First-principles data

| formula | space group | case | functional | remark | heat of formation [eV per atom] | experiment |
|---|---|---|---|---|---|---|
| tetragonal ordered GeS0.25Se0.75 | P4/mmm, No. 123 | - | optB86b-vdW | doubtful: it includes the strain energy of another functional's geometry | -0.3 | - |
| monoclinic Ag-Au-Sn compound Ag2AuSn | Pm, No. 6 | - | PBE | doubtful: it includes the strain energy of another functional's geometry | 0.0 | - |
| cubic Fe3GaB (iron gallium boride) | Pm-3m, No. 221 | spins ferromagnetic | PBEsol | - | -0.1 | - |
| hexagonal BeIn2P2S | P-6m2, No. 187 | - | SevenNet-0 (machine-learned potential) | - | -0.1 | - |
| Ba4CaZr5O15 | Cmmm | - | LDA | doubtful: it includes the strain energy of another functional's geometry | -3.6 | - |
| trigonal Ti-Ta-Cu compound Ti2TaCu3 | P3m1, No. 156 | - | PBE | doubtful: it includes the strain energy of another functional's geometry | 0.2 | - |
| orthorhombic CuGaSeTe | I2_12_12_1, No. 24 | - | PBEsol+D3 | - | -0.2 | - |
| Ba2ScBiO6 | P4/mmm | - | MACE-MPA-0 (machine-learned potential) | - | -2.5 | - |
| trigonal ordered TlGaSe1.5Te0.5 | P3m1, No. 156 | - | PBE+D3(BJ) | - | -0.3 | - |
| tetragonal Mn-Cu-Zn-Al compound MnCuZnAl | P4mm, No. 99 | - | PBEsol | doubtful: it includes the strain energy of another functional's geometry | -0.1 | - |
| trigonal Hg3S2Te | P3m1, No. 156 | - | PBE | - | -0.1 | - |
| hexagonal HfMoN2 (hafnium molybdenum nitride) | P-6m2, No. 187 | - | PBE | - | -0.9 | - |
| tetragonal Na-Pb compound NaPb3 | P4/mmm, No. 123 | - | MACE-MPA-0 (machine-learned potential) | doubtful | -0.1 | - |
| cubic ordered Rb0.75Na0.25LiS | P-43m, No. 215 | - | PET-OMAD-S+D3(BJ) (machine-learned potential) | - | -1.0 | - |
| trigonal ordered Cd0.5Hg0.5S0.5Te0.5 | P3m1, No. 156 | - | PBEsol | - | -0.3 | - |
| rhombohedral ordered In0.5Al0.5ScO3 | R3, No. 146 | - | PBE | doubtful: it includes the strain energy of another functional's geometry | -2.8 | - |
| trigonal Y3Al2GaO9 (yttrium aluminum gallium oxide) | P-3m1, No. 164 | - | MACE-MPA-0 (machine-learned potential) | - | -3.1 | - |
| monoclinic ordered Hf0.5Zr0.5O2 | Pc, No. 7 | - | r²SCAN | doubtful: it includes the strain energy of another functional's geometry | -3.8 | - |
| MoS2 (molybdenum sulfide) | - | atomically thin sheet | PBEsol | - | -1.0 | - |
| orthorhombic Cu-Ga-Al compound CuGaAl | Pmmm, No. 47 | - | LDA | - | 0.0 | - |
| tetragonal CaYAsS | P4/mmm, No. 123 | - | PBEsol | - | -1.9 | - |
| cubic ThSb (thorium antimonide) | Pm-3m, No. 221 | - | PBEsol+SOC | - | -0.8 | - |
| Cd3HgS3Se | P3m1 | - | PBEsol | - | -0.5 | - |
| cubic ordered Cd0.25Zn0.75O | P-43m, No. 215 | - | TPSS | doubtful: it includes the strain energy of another functional's geometry | -1.3 | - |
| cubic HfO2 | Fm-3m | - | revPBE | doubtful: it includes the strain energy of another functional's geometry | -3.2 | HfO2 (phase not stated): formation enthalpy = -1113.5 kJ/mol (298 K) |
| tetragonal Cd2ZnSe3 (cadmium zinc selenide) | I-4m2, No. 119 | - | PET-OMAD-S (machine-learned potential) | - | -0.6 | - |
| PbGe5 | P3m1 | - | LDA | doubtful: it includes the strain energy of another functional's geometry | 0.2 | - |
| trigonal VSnS4 (vanadium tin sulfide) | P-3m1, No. 164 | - | rev-vdW-DF2 | doubtful: it includes the strain energy of another functional's geometry | -0.7 | - |
| orthorhombic KTiSSe | Pmm2, No. 25 | - | PBEsol | doubtful: it includes the strain energy of another functional's geometry | -1.0 | - |
| Mg4Ni3 | C2/m | - | LDA | doubtful: it includes the strain energy of another functional's geometry | 0.0 | - |
| rhombohedral Ir3NiSi4 (iridium nickel silicide) | R3, No. 146 | - | PBE | - | -0.5 | - |
| trigonal Ge2As2Te5 | P-3m1, No. 164 | P-3m1 order with 0% unlike pairs | MACE-MPA-0 (machine-learned potential) | doubtful: it includes the strain energy of another functional's geometry | 0.0 | - |